Simulation summary

With r2SCAN, we obtain for CoNiAs (P4/nmm) an a of 3.571 angstrom, a lattice parameter c of 5.727 angstrom, a mass density of 8.757 g/cm^3 and a mean distance to the closest neighbouring atom of 2.284 angstrom.

Calculations on CFN (Pmmn) (at 1.5 GPa) with PBEsol+D3(BJ) (remark: without LO-TO splitting) yield a highest phonon wavenumber at q = 0 (without LO–TO splitting) of 2283 cm^-1.

With r2SCAN, we obtain for 1T''-NbTe₂ (uniaxially strained by +1.5% along [010]) a D(E) averaged from about 0.2 eV below to about 0.2 eV above EF of 0.413 states/eV per atom, an E(ε) − E(0) of 1.377 meV/atom and a uniaxial stress (tension positive) of 1.125 GPa.

Calculations on Ru₆Cd₅P (Immm, orthorhombic) (under 5 GPa pressure) with MACE-MPA-0 (machine-learned potential) yield a volume per atom of 16.0 Å³/atom.